## Si(100)-(2×1), with one H on each dimer atom, band of the rock of CH3 bonded to C (mixed with the C-C stretch of CH3 bonded to C; rock of CH2 bonded to C and N; the higher in wavenumber of 2 such; 7 modes per cell) at the reacting site after the step Si-H* + Hf(NEt2)4 → Si-Hf(NEt2)3* + HNEt2, 1.2 nm² cell
GGA-PBEsol results
remark: not checked against measurements; the product may have lower forms
infrared intensity per cell for polarization perpendicular to the surface: 3.6 km/mol

## Te-substituted InN (P63mc, N-site dopant fraction 2.78%, dopant density 8.9×10²⁰ cm⁻³), neutral dopants in a periodic supercell, undoped r2SCAN lattice parameters, without SOC
TASK on r2SCAN geometries results
remark: the same calculation in HSE06 missed its lab check
rigid-band optical mass m*_opt along c of the undoped crystal at matched electron density: 0.367 m_e
optical effective mass perpendicular to the c axis (undoped host, rigid bands, same electron concentration): 0.403 m_e

## Si(CH3)3–NHSiH3 + H2O (aqueous Si–N cleavage assisted by NH3, SiCN cluster model), 3 extra explicit H2O, [etchant] = 1 M, associative pathway
ωB97M-V/SMD//B3LYP-D4 results
remark: this method missed its lab check; ωB97M-V's Si-N barriers are far below those from measured etch rates
gas-phase electronic energy term in the Gibbs free energy barrier ΔG‡ at 25 °C: 100.3 kJ mol⁻¹
continuum solvation contribution to the Gibbs energy of activation at 25 °C: -50.0 kJ mol⁻¹
ΔZPVE term in ΔG‡ (25 °C): 10.2 kJ mol⁻¹
thermal enthalpy part of the Gibbs energy barrier at 25 °C: -3.7 kJ mol⁻¹
ΔG‡ − ΔH‡ at 25 °C (entropic term, −TΔS‡): 60.1 kJ mol⁻¹

## the aqueous oxidation of the Ge-Si bond of GeH2(OH)-SiH3 (a cluster model of SiGe) by H2O2 with HF, 3 further explicit waters, etchant at 1 mol/L, its parts already together, multistep oxidation
LC-ωPBE-D3(BJ)/SMD//B3LYP-D4 results
remark: this method missed its lab check; no saddle was found, so a constrained structure stands in for it
relative Gibbs energy of TS1 (Si-F formation, 25 °C, separated reactants taken as zero): 71.7 kJ mol⁻¹

## ionization equilibrium [Fe(C6H5O7)(H2O)3]⁻ ⇌ H⁺ + [Fe(C6H5O7)(OH)(H2O)2]²⁻ in water, ligand, in any protonation state: citrate
ωB97M-V/C-PCM//B3LYP-D4 with no outer waters and a literature proton hydration energy results
remark: the same calculation in ωB97M-V/SMD missed its lab check
pKa (25 °C): 11.2

## bare TiN(100), N atom (in C6H18N3Zr; bonded to 2 C and Zr) of the adsorbed product of the step Zr(NMe2)4 → Zr(NMe2)3* + NMe2*, coverage 0.86 per nm²
RPBE ΔSCF on r2SCAN+rVV10 geometries results
remark: not checked against measurements; the program warned about the relaxation's electronic state; the product may have lower forms; the hole is probably overscreened in this small cell
N 1s XPS chemical shift vs. N bonded to 2 C and Zr in gas-phase Zr[N(CH3)2]4 (adsorbate-free surface work function added): -1.24 eV

## Ni3Si [Pm-3m], Os migration by the vacancy mechanism, on Ni's site, paired with a vacancy of Ni
r2SCAN meta-GGA results
osmium Bader net charge in the minimum-energy state: -0.91 e
Os magnetic moment in the lowest-energy configuration: 0.07 μB
defect relaxation volume in the ground state: 2.4 Å³
shortest Os-Si distance in the lowest-energy state: 2.47 angstrom
shortest Os-Ni distance in the lowest-energy state: 2.51 angstrom

## In-Ga-Zn oxide (amorphous, 4:1:1 metal atomic ratio), O atom (bonded to 3 In and 1 Ga; to 4 In and 1 Ga without the defect; 2.62 Å from the defect) at interstitial H (charge +1; as a hydroxyl; nearest metals Ga at 2.7 Å, In at 2.7 Å, In at 2.8 Å, In at 2.9 Å and In at 3.0 Å)
HSE06 on r2SCAN geometries results
remark: such values missed their lab check; a learned potential made the glass; includes a lasting rearrangement of the glass
¹⁷O QCC (C_Q): 2.59 MHz

## amorphous In-Zn oxide (In:Zn = 1:5), H atom (of a hydroxyl; nearest O at 0.979 and 2.02 Å; its O has Zn at 2.04 Å (which has 4 O), Zn at 2.05 Å (4 O), In at 2.14 Å (5 O)) at interstitial H (charge +1; as a hydroxyl; nearest metals In at 2.5 Å, Zn at 2.5 Å, Zn at 2.6 Å, Zn at 2.8 Å and Zn at 2.8 Å)
LAK on r2SCAN geometries results
remark: such values missed their lab check, which had only other elements; a learned potential made the glass; includes a lasting rearrangement of the glass
electric quadrupole coupling constant C_Q of the ²H nucleus: 0.251 MHz
quadrupolar asymmetry: 0.06

## H migration along a Σ3 [1-10](112) symmetric tilt boundary of bcc-Nb
RPBE results
remark: the same calculation in r2SCAN missed its lab check
ΔE_seg (reference: most stable solute site in bulk Nb, negative = segregation favored): 0.02 eV

## CH3C(CH3)NC(CH3)N adsorbed on Al/Ni-terminated NiAl(110) precovered with 12.8 Al per nm², 0.94 nm² cell
rev-vdW-DF2 results
shortest adsorbate-to-substrate C–Al bond distance: 2.12 angstrom
shortest adsorbate-to-substrate N–Al bond distance: 1.93 angstrom
max. C-C bond length (adsorbate): 1.52 angstrom
maximum C–N bond distance in the adsorbate: 1.46 angstrom

## wurtzite indium(III) nitride [P63mc], zirconium-for-indium substitution, q = +1
r2SCAN meta-GGA results
off-center displacement of Zr: 0.02 angstrom

## antipolar orthorhombic (Pbca) HfO2 with Sc on 6.25% of the cation sites and compensating vacancies on 1.56% of the O sites, clamped to the polar phase's (111) plane at +2% biaxial strain, in its own lowest orientation, one quasi-random Hf30Sc2O63 cell
GGA-PBEsol results
remark: not checked against measurements
total energy relative to the ferroelectric orthorhombic (Pca2_1) film: 0.0 meV per formula unit

## hydroxylated α-Al2O3(1-102) slab bearing 4.1 terminal and 4.1 bridged OH per square nanometer of surface, band of the bend of OH bonded to three Al (the higher in wavenumber of 2 such; 4 modes per cell) at the reacting site before the step O-H* + HfCl4 → O-HfCl3* + HCl, lateral cell size 1.2 nm²
GGA-PBEsol results
remark: not checked against measurements
infrared intensity per cell for polarization perpendicular to the surface: 14 km/mol

## cubic indium(III) arsenide (InAs) [F-43m], uniaxial tension along [100] superimposed on a constant hydrostatic pressure of 4 GPa, other stress components relaxed, stress and strain relative to the hydrostatic state
r2SCAN meta-GGA results
remark: not checked against measurements; in r2SCAN an instability sets in before the peak
tensile σ_ideal (first true-stress peak): 17.2 GPa
engineering tensile strain at peak stress: 30 %

## intermediate in the aqueous cleavage of the Si-N bond of Si(OH)3-NHSi(OH)3 (a cluster model of silicon nitride) by H2PO4⁻, 3 further explicit waters, etchant at 1 mol/L, associative path; at this point: adduct
B3LYP-D4/C-PCM results
silicon–nitrogen separation along the bond to the leaving group: 2.046 angstrom

## the second transition state in the aqueous cleavage of the Si-O bond of Si(C2H5)(CH3)2-OSiH3 (a cluster model of a silylated oxide or low-k film) by HF2⁻, 3 further explicit waters, etchant at 1 mol/L, associative path; at this point: Si-O breaks and H transfer
ωB97M-V/SMD//B3LYP-D4 results
WBI of the Si–O bond to the leaving group: 0.21
net atomic charge of the silicon centre from intrinsic atomic orbitals: 1.55 e
IAO partial charge of the leaving oxygen atom: -0.95 e

## Pt [Fm-3m], Rh on Pt's site
RPBE results
remark: the same calculation in PBEsol missed its lab check
isotropic elastic dipole (positive for lattice expansion): -2.3 eV

## amorphous HfO2 with 6.7 F atoms/nm², O atom (bonded to C, and to Hf of the surface; accepting an H bond from O) of intact adsorbed acetylacetone (enol), coverage = 0.84/nm2
PBEsol ΔSCF on r2SCAN+rVV10 geometries results
remark: not checked against measurements; one small patch, and a learned potential made the glass; the surface is metastable, as it has a lower form
O 1s core-electron binding energy (CEBE) shift referenced to O attached to C in an isolated Hacac molecule: 1.08 eV

## atomic N adsorbed on Mo(110) precovered with 2.3 acac per nm², 1.75 nm² cell, acac: acetylacetonate
RPBE//rev-vdW-DF2 results
remark: the same calculation in rev-vdW-DF2 missed its lab check on clean surfaces; the layer has a lower arrangement that the search missed; the clean surface's cell may differ in width
ΔE_ads relative to the clean surface (positive = weaker adsorption): 0.12 eV

## (110)-oriented tungsten with 4.7 × 10¹⁴ oxygen atoms/cm² added to its bare surface, recoil ejection of WO2 from the surface, WO2 with its shared ligands kicked outward normal to the surface, its W bonded to 10 surface W atoms and its O atoms making 4 bonds to surface W, W 1.15 Å under the uppermost atom, 0.85 nm², 0 K, one run at 14.04 eV recoil, fragment being the kicked atoms carrying any ligands that held on, minus any that split away
r2SCAN molecular dynamics results
maximum restoring force on the departing fragment: 7.92 eV/Å
Δz at F_max for the departing fragment: 0.53 angstrom

## protonolysis reaction PtCl2(CO)2(g) + CH3SH(g) → Pt(CH3S)Cl(CO)2(g) + HCl(g)
ωB97M-V//ωB97X-D3(BJ) results
remark: this method missed its lab check on transition metals' reaction enthalpies
ΔH_rxn at 298 K: -1.4 kJ mol⁻¹
Gibbs free energy of reaction at 100 °C and 1 bar: 7.6 kJ mol⁻¹
Gibbs free energy of reaction at 200 °C and 1 bar: 10.2 kJ mol⁻¹
Gibbs free energy of reaction at 300 °C and 1 bar: 12.8 kJ mol⁻¹
Gibbs free energy of reaction at 400 °C and 1 bar: 15.3 kJ mol⁻¹

## I_S-doped cubic ZnS (F-43m) at 3.12% S-site occupancy (8.0×10^20 cm^-3), neutral dopants in a periodic supercell, undoped r2SCAN lattice parameters, without SOC
TASK on r2SCAN geometries results
remark: not checked against measurements
energy of the lowest split conduction-band-edge level in the doped crystal relative to the undoped edge: -0.131 eV
CB-edge spectral weight in the lowest split level: 84 %
energy shift on doping of the second-lowest component of the split conduction band minimum: 0.460 eV
spectral weight of the first excited sublevel of the split conduction band minimum (CBM): 13 %

## Rh(Me-amd)(CO)2 + N2H4 → Rh(NH2NH)(CO)2 + HMe-amd (gas phase), HMe-amd: N,N'-dimethylacetamidine, Me-amd: N,N'-dimethylacetamidinate
ωB97X-D3(BJ) results
Rh-N distance (new bond, first product): 2.01 angstrom
first-product Mayer bond order for the newly created Rh–N bond: 1.17
Hirshfeld charge of Rh in the first product: 0.15 e
d(H–N) of the new bond in the second product: 1.00 angstrom
Mayer bond order between the newly bonded H and N atoms in the second product: 0.97